{"compound": "TaN", "space_group": "P6₃/mmc", "method": "r2SCAN+rVV10", "heat of formation [eV per atom]": -1.2, "lab value": "TaN (hexagonal): formation enthalpy -252.5 kJ/mol, or -1.308 eV/atom"}